Calculated properties

With HISS, we obtain for neutral Ti_Cu in CuMoTi (#129) (24 atoms per supercell) a density of states within about 0.4 eV of the Fermi level of 0.489 states/eV per atom.
Calculations on Bi_Ti (next to 3 S and 3 Se) in Pt3S5Se5Ti2 (#1) (1 out of 4) with TM (remark: doubtful: it includes the strain energy of another functional's geometry) yield a substitution energy of 3.67 eV.